First-principles data

2H-moly disulfide, Be replacing Mo (Be(Mo)); r2SCAN+rVV10; Q_Bader(Be), q = 0 1.67 e; Q_Bader(Be), q = -1 1.67 e; Q_Bader(Be), q = -2 1.67 e